Calculated properties

Q: What does HSE06 give for Sc2Pt2Ni2ZnIn [P-4m2, tetragonal]?
A: The density of electronic states g(E) within roughly 0.4 eV on either side of the Fermi level is 0.454 states/eV per atom and the highest Gamma-point phonon wavenumber of the calculated cell is 279.4 1/cm.

Task: estimate the SCAN result for Mg5Ni [P4/mmm].
Answer: atomic volume 19.3 Å3/atom

Task: estimate the PET-OMAD-S (machine-learned potential) result for intermetallic Nb2TiMo [F-43m, cubic].
Answer: atomic volume 16.5 Å3/atom

Task: estimate the PBEsol result for La2Co4Ge3As [Amm2, orthorhombic].
Answer: atomic volume 16.6 Å3/atom

Task: estimate the mBEEF result for the yttrium aluminum fluoride YAlF6 [Fm-3m, cubic] (biaxial ε_∥ = +3%, (001) plane).
Answer: computed VBM–CBM gap 7.57 eV

Q: What does MACE-MPA-0 (machine-learned potential) give for ordered Cs0.25Rb0.25K0.5CdAs [C2/m, monoclinic] (+1.2% [001] uniaxial strain) (remark: without LO-TO splitting)?
A: The highest optical phonon frequency at Γ is 188 1/cm.

Task: estimate the PBEsol result for the barium yttrium silicide BaY2Si6 [R-3m, rhombohedral].
Answer: density 4.399 g/cm^3, mean NN distance 2.614 angstrom, a-axis length 7.122 angstrom, lattice parameter c 12.47 angstrom and average nearest-neighbor distance at the 12-coordinate Ba site 3.166 angstrom

Q: What does PBEsol give for intermetallic Mo4IrRh3 [I4/mmm, tetragonal]?
A: The K_0 is 309 GPa.